When the reaction O-H* + Ru(PhEt)(Et-chd) → O-Ru(PhEt)(Et-chd·H)* (Ru(PhEt)(Et-chd) = (1-ethyl-1,4-cyclohexadiene)(ethylbenzene)ruthenium) on β-Si$_3$N$_4$(0001) with 6.0 OH/nm² and 6.0 NH/nm² (1.50 nm² cell, gas at 10 Pa) is calculated with transition-state theory on r2SCAN+rVV10 (remark: this method missed its lab check on sticking probabilities; a lower path may exist; the slab has a lower form), the activation energy for reaction out of the adsorbed state from the Arrhenius equation at 250 °C is 1.03 eV, the log10 of the prefactor of the reaction from the adsorbed state in s⁻¹ at 250 °C is 12.1, the log10 of the rate constant from the adsorbed state in s⁻¹ at 250 °C is 2.2, the log10(k$_{rev}$/s⁻¹) at 250 °C is 9.0 and the log10 of the forward rate per site in s⁻¹ at 250 °C, ignoring the reverse reaction is -4.5.